DFT results

Calculations on Co2Pt3Al5 (Cmmm) (on the lattice of Co2Ni3Al5) with DFT-PBEsol yield a density of states within about 0.2 eV of the Fermi level of 0.483 states/eV per atom, a spin polarisation near the Fermi level of 1.05 % and a largest spin moment on one atom of 0.224 μB.

Calculations on AlBAsSb (R3m) with DFT-PBE yield a density of 4.595 g/cm³, a mean distance to the nearest neighbour of 2.250 Å, a lattice constant a of 3.883 Å, a lattice constant c of 19.46 Å and a mean distance from the Al site to its 4 nearest neighbours of 2.496 Å.

With DFT-PBEsol, we obtain for vanadium nitride (Fm-3m) (pressure: 9 GPa) a density of states at the Fermi level of 0.820 states/eV per atom and a mean Fermi velocity of 4.668 10⁵ m/s.

With SevenNet-l3i5 (machine-learned potential), we obtain for PbZn2GeO6 (R3) a formation energy of -1.25 eV/atom.

Calculations on Pt3Se2Te4 (C2/m) (C2/m site ordering, fraction of unlike pairs = 44%) with r2SCAN+D3(BJ) yield a density of 9.858 g/cm³, a mean distance to the nearest neighbour of 2.620 Å, a lattice constant a of 12.43 Å, a lattice constant b of 3.950 Å, a lattice constant c of 8.626 Å and a β of the conventional cell of 94.31 °.

With DFT-PBE, we obtain for a two-dimensional structure of ReMoO6 (rhenium molybdenum oxide) (remark: doubtful) a work function of 5.90 eV.

Calculations on TaW5N6 (tantalum tungsten nitride) (Pm) with PET-OMat-S (machine-learned potential) yield a volume of 10.5 Å³/atom.

Calculations on arsenic triselenide (C2/m) (under biaxial strain of +4.5% in the (100) plane, other dimensions fixed) with PBE+D3(BJ) yield a mean distance to the nearest neighbour of 2.540 Å, a shortest distance from Se to its first shell of neighbours of 2.442 Å and a longest distance from Se to its first shell of neighbours of 3.123 Å.

Calculations on ordered Mg0.5Cd0.5Al0.5Ga1.5Se4 (R3m) with DFT-PBEsol yield a mean electron effective mass of 0.08 m_e.

Calculations on In3B4N7 (Cm) (pressure: 2 GPa) with r2SCANh yield a calculated smallest direct gap of 3.395 eV.

Calculations on Ba3Hf2SnO9 (barium hafnium tin oxide) (Cmmm) (pressure: 10 GPa) with DFT (LDA) yield a volume of 13.3 Å³/atom.

Calculations on ScZnInO4 (scandium zinc indium oxide) (R3m) ((11-20) biaxial strain, ε = +1.5%) with DFT-PBEsol (remark: doubtful) yield a hole mass (harmonic mean over directions) of 1.802 m_e.

Calculations on strontium aluminum tantalate (P4/mmm) with WC yield a calculated smallest direct gap of 1.619 eV.

Calculations on ordered W0.25Mo0.75C (P63/mmc) ((0001) biaxial strain, ε = +2.4%) with DFT-PBEsol yield a calculated band gap of 0.00 eV.

With PET-OMat-S (machine-learned potential), we obtain for RuCuAl (F-43m) (remark: without LO-TO splitting) a highest zone-center phonon frequency of 253 cm-1.

Calculations on ordered Ga0.5Al0.5Sb (Cm) with HSE06@PBE yield a calculated band gap of 1.07 eV.